[TASK] Ga vacancy near the Al2SiO5/GaN(0001) interface, d = 3.5 Å from interface 1 into GaN, (0001) Ga-face of GaN abutting Al2SiO5, NN: 4 N (remark: one site in one model; the same calculation in HSE06 missed its lab check): ε(-2/-3) − E_VBM, GaN = 1.92 eV
[HISS] V_N near the Si3N4/GaN(1-100) interface, 1.6 Å into the GaN from interface 2, site bonded to 4 Ga (remark: one site in one model; one charge is only metastable; a charge may be bound only by the small cell; the same calculation in HSE06 missed its lab check): ε(-2/-3) − E_VBM, GaN = 4.37 eV